[r2SCAN] ScMg4In5 (P4/mmm, #123): principal EFG component V_zz at the Sc site = 1.90 ×10²¹ V/m², quadrupole asymmetry parameter for scandium = 0.00, modulus of the scandium nuclear quadrupole coupling e²Qq/h = 10.1 MHz, highest pure quadrupole resonance frequency of scandium = 2.17 MHz
[r²SCAN+rVV10] C14H14N8NiO2 (P21/c, #14): band gap pressure coefficient = -24.8 meV/GPa, calculated volumetric deformation potential of the energy gap = 0.35 eV, calculated V(∂E_g^dir/∂V) = 0.35 eV, volume scaling exponent of the magnetic moment = -0.01, bulk modulus B = 14.1 GPa